Formula; Symmetry; System; Method; Remark; Zr impurity formation energy, referenced to bulk Zr and bulk Ta [eV]
N5 Ta4; I4/m; Ta-site Zr (Zr_Ta); optB86b-vdW on r2SCAN geometries; not checked against measurements; -1.19